According to r2SCAN+SOC, the (100) surface plane of Sn₃IrCa (I4mm) (thickness t = 4.7 Å) has a specific surface energy of 0.66 J m⁻².
At the HSE06 level, the (111) surface plane of Cu₃Ge (Pm-3m) (thickness t = 14.8 Å) (remark: doubtful: it includes the strain energy of another functional's geometry) shows a specific surface energy of 0.92 J m⁻².
According to LDA, the (10-10) surface plane of Al₅NiSc₃ (P-62m) (thickness t = 5.8 Å) (remark: doubtful: it includes the strain energy of another functional's geometry) has a specific surface energy of 1.76 J m⁻².
According to HSE12s, the (001) surface plane of Nb₂Ti₃C₂N₃ (I4/mmm) (thickness t = 10.8 Å) (remark: doubtful: it includes the strain energy of another functional's geometry) has a specific surface energy of 2.08 J m⁻².
According to r²SCAN, the (11-20) surface plane of AlGa₃P₂Sb₂ (P3m1) (thickness t = 8.2 Å) has a specific surface energy of 0.46 J m⁻².
According to PBEsol, the (11-20) surface plane of Ga₂In₂STe₃ (R3m) (thickness t = 10.4 Å) has a specific surface energy of 0.31 J m⁻².
At the PBEsol level, the (100) surface plane of MgC₂ (P4₂/mnm) (thickness t = 11.8 Å) shows a specific surface energy of 1.17 J m⁻².
At the PBEsol level, the (010) surface plane of CdPbOCl₂ (P2₁/c) (thickness t = 12.1 Å) shows a specific surface energy of 0.18 J m⁻².
According to rev-vdW-DF2, the (11-20) surface of LaAlSi2 (P-3m1) (10.4 Å film) (remark: doubtful: it includes the strain energy of another functional's geometry) has a specific surface energy of 1.07 J m⁻².
According to HSE06, the (010) surface plane of ZnCd₂PbSe₄ (Cm) (thickness t = 4.2 Å) has a specific surface energy of 0.15 J m⁻².
According to BLYP, the (11-20) surface plane of Ta₂BaO₆ (P-31m) (thickness t = 10.7 Å) (remark: doubtful: it includes the strain energy of another functional's geometry) has a specific surface energy of 0.69 J m⁻².
According to HSE06, the (100) surface plane of NbFr₂SeBr₅ (I4mm) (thickness t = 15.1 Å) has a specific surface energy of 0.07 J m⁻².
At the MACE-MPA-0 (machine-learned potential) level, the (11-20) surface plane of Al₃In₂P₅ (R3m) (thickness t = 4.0 Å) shows a specific surface energy of 0.58 J m⁻².
According to r2SCAN+rVV10+SOC, the (110) surface plane of Pb₃Li₈ (C2/m) (thickness t = 8.1 Å) has a specific surface energy of 0.88 J m⁻².
At the PBEsol level, the (110) surface plane of CuMnZr₂ (P4/mmm) (thickness t = 6.8 Å) shows a specific surface energy of 1.92 J m⁻².
According to rev-vdW-DF2, the (010) surface plane of CuSc₂Ge₂ (C2/m) (thickness t = 6.0 Å) (remark: doubtful: it includes the strain energy of another functional's geometry) has a specific surface energy of 1.67 J m⁻².